According to ωB97M-V//ωB97X-D3(BJ), gaseous Zr(SiMe3)(OMe)2 (name: dimethoxo(trimethylsilyl)zirconium) (remark: not checked against measurements; a ground state's spin is unsure) has an electron affinity E(optimized neutral) − E(optimized anion) of 0.51 eV. At the PBE0-D3(BJ)//ωB97X-D3(BJ) level, gaseous MoO3 (name: molybdenum trioxide) shows an electron affinity E(optimized neutral) − E(optimized anion) of 3.14 eV. At the ωB97M-V//ωB97X-D3(BJ) level, gaseous VCl2(OtBu) (name: (tert-butoxo)dichlorovanadium) (remark: not checked against measurements) shows an electron affinity E(optimized neutral) − E(optimized anion) of 2.13 eV. According to ωB97M-V//ωB97X-D3(BJ), gaseous SbCl(NHtBu) (name: (tert-butylamido)chloroantimony) (remark: not checked against measurements) has an electron affinity E(optimized neutral) − E(optimized anion) of 1.56 eV. According to r²SCAN-D4//ωB97X-D3(BJ), gaseous Mg(EtCp)(OH) (name: (ethylcyclopentadienyl)(hydroxo)magnesium) (remark: not checked against measurements; the ion is at best metastable) has an electron affinity E(optimized neutral) − E(optimized anion) of 0.19 eV and an anion VDE of 0.78 eV. At the ωB97M-V//ωB97X-D3(BJ) level, gaseous PMe(tBu) (name: (tert-butyl)(methyl)phosphorus) (remark: not checked against measurements) shows an electron affinity E(optimized neutral) − E(optimized anion) of 0.82 eV. According to PBE0-D3(BJ)//ωB97X-D3(BJ), gaseous BMe2(AsH3) (name: (arsine)dimethylboron) (remark: not checked against measurements; the neutral has a lower form; this method's vertical and adiabatic electronic energies are in an impossible order, so at least one is poor) has an adiabatic electron affinity (rearranged anion) of 3.26 eV. At the ωB97M-V//ωB97X-D3(BJ) level, gaseous SbCl2(NHMe2) (name: dichloro(dimethylamine)antimony) (remark: not checked against measurements) shows an electron affinity E(optimized neutral) − E(optimized anion) of 1.95 eV. At the ωB97M-V//ωB97X-D3(BJ) level, gaseous P(NEtMe)(OH) (name: (ethylmethylamido)(hydroxo)phosphorus) (remark: not checked against measurements) shows an electron affinity E(optimized neutral) − E(optimized anion) of 0.57 eV.